Computed values

Compound & Case & Functional & Remark & Result \\
\hline
first-order saddle point on the gas-phase ligand-exchange pathway from WBr5 + SiCl4 to WBr4Cl + SiBrCl3 & doublet-state reaction & ωB97X-D3(BJ) & - & absolute frequency of the imaginary mode 62 cm⁻¹; Hirshfeld fragment charge (first reactant) 0.07 e; total spin population on the atoms of the first reactant 0.96 \\
transition state of the gas-phase ligand exchange NiCp(NO) + AlH3 → NiH(NO) + AlH2Cp & S = 0 pathway, step 1 of 2 & ωB97X-D3(BJ) & spin-contaminated & absolute frequency of the imaginary mode 109 cm⁻¹; length of the extra nickel-aluminum bond connecting the two reaction partners 2.80 Å; Mayer bond order (MBO) of the additional Ni–Al bond linking the reactants 0.14; Hirshfeld fragment charge (first reactant) 0.20 e; absolute net spin population of the first-reactant fragment 0.01 \\
gas-phase TS for protolytic formation of SnI$_4$ from Sn(CH$_3$)I$_3$ and HI with release of CH$_4$ & on the singlet surface & ωB97X-D3(BJ) & - & absolute frequency of the imaginary mode 1296 cm⁻¹; Hirshfeld fragment charge (first reactant) 0.18 e \\
transition state for gas-phase ligand exchange between W(CH$_3$)$_6$ and Si$_2$H$_6$ to give WH(CH$_3$)$_5$ and CH$_3$SiH$_2$SiH$_3$ & on the singlet surface & ωB97X-D3(BJ) & - & absolute frequency of the imaginary mode 137 cm⁻¹; length of the extra tungsten-silicon bond connecting the two reaction partners 2.95 Å; Mayer bond order (MBO) of the additional W–Si bond linking the reactants 0.31; Hirshfeld fragment charge (first reactant) 0.10 e \\
protolysis transition state (PtF6 + (CH3)2NNH2 → Pt(CH3N(CH3)NH)F5 + HF, gas phase) & S = 0 pathway, step 2 of 2 & ωB97X-D3(BJ) & - & absolute frequency of the imaginary mode 78 cm⁻¹; length of the extra fluorine-hydrogen bond connecting the two reaction partners 1.36 Å; Mayer bond order (MBO) of the additional F–H bond linking the reactants 0.26; Hirshfeld fragment charge (first reactant) -0.87 e \\
the transition state of the gas-phase ligand exchange Ti(CH3)Cl3 + SiH2Cl2 → TiH(CH3)Cl2 + SiHCl3 & singlet path & ωB97X-D3(BJ) & - & absolute frequency of the imaginary mode 136 cm⁻¹; length of the extra titanium-silicon bond connecting the two reaction partners 3.29 Å; Mayer bond order (MBO) of the additional Ti–Si bond linking the reactants 0.13; Hirshfeld fragment charge (first reactant) -0.03 e \\
transition state of the gas-phase protolysis Rh(hfac)(CO)2 + HCOOH → Rh(HCOO)(CO)2 + Hhfac & singlet path; Hhfac: hexafluoroacetylacetone (enol), hfac: hexafluoroacetylacetonate & ωB97X-D3(BJ) & - & absolute frequency of the imaginary mode 296 cm⁻¹; Hirshfeld fragment charge (first reactant) 0.10 e \\
gas-phase TS for protolytic formation of Ir(OH)$_4$F$_2$ from Ir(OH)$_3$F$_3$ and H$_2$O with release of HF & quartet PES & ωB97X-D3(BJ) & - & absolute frequency of the imaginary mode 227 cm⁻¹; O-O bond length, additional bond between the reaction partners 2.09 Å; bond order from Mayer analysis of the extra O···O contact between the two reacting species 0.43; Hirshfeld fragment charge (first reactant) -0.07 e; total spin population on the atoms of the first reactant 2.46 \\
transition state of the gas-phase abstraction Sc(MeCp)3 + OH → Sc(cyclo[C(CH2)CHCHCHCH])(MeCp)2 + H2O & doublet PES & ωB97X-D3(BJ) & - & absolute frequency of the imaginary mode 1458 cm⁻¹; length of the extra scandium-oxygen bond connecting the two reaction partners 2.10 Å; Mayer bond order (MBO) of the additional Sc–O bond linking the reactants 0.64; Hirshfeld fragment charge (first reactant) 0.13 e; total spin population on the atoms of the first reactant 0.95 \\
transition state of the gas-phase abstraction Sc(Me-amd)Cp2 + CH3 → Sc(CH3NC(CH2)NCH3)Cp2 + CH4 & doublet path; Me-amd: N,N'-dimethylacetamidinate & ωB97X-D3(BJ) & - & absolute frequency of the imaginary mode 1741 cm⁻¹; Hirshfeld fragment charge (first reactant) -0.02 e; total spin population on the atoms of the first reactant 0.47 \\
gas-phase TS for protolytic formation of Mo(CH$_2$CHCH$_2$)$_3$(CH$_3$O) from Mo(CH$_2$CHCH$_2$)$_4$ and CH$_3$OH with release of CH$_3$CHCH$_2$ & on the singlet surface & ωB97X-D3(BJ) & - & absolute frequency of the imaginary mode 1192 cm⁻¹; Hirshfeld fragment charge (first reactant) 0.05 e \\
transition state for gas-phase addition of HBr to WO$_2$Cl$_2$ to form WO(OH)BrCl$_2$ & on the singlet surface & ωB97X-D3(BJ) & - & absolute frequency of the imaginary mode 1158 cm⁻¹; Hirshfeld fragment charge (first reactant) 0.10 e \\
gas-phase TS for protolytic formation of Mo(CH$_2$CHCH$_2$)$_3$I from Mo(CH$_2$CHCH$_2$)$_4$ and HI with release of CH$_3$CHCH$_2$ & S = 0 pathway, step 1 of 2 & ωB97X-D3(BJ) & - & absolute frequency of the imaginary mode 839 cm⁻¹; Hirshfeld fragment charge (first reactant) 0.41 e \\
transition state of the gas-phase ligand exchange Rh(Me-amd)(CO)2 + Al(CH3)3 → Rh(CH3)(CO)2 + Al(Me-amd)(CH3)2 & singlet path, step 1 of 2; Me-amd: N,N'-dimethylacetamidinate & ωB97X-D3(BJ) & - & absolute frequency of the imaginary mode 102 cm⁻¹; Hirshfeld fragment charge (first reactant) 0.25 e \\
transition state of the gas-phase insertion MoH2(EtCp)2 + SiF2 → MoH(SiHF2)(EtCp)2 & on the singlet surface & ωB97X-D3(BJ) & - & absolute frequency of the imaginary mode 479 cm⁻¹; length of the extra hydrogen-silicon bond connecting the two reaction partners 1.82 Å; Mayer bond order (MBO) of the additional H–Si bond linking the reactants 0.34; Hirshfeld fragment charge (first reactant) 0.09 e \\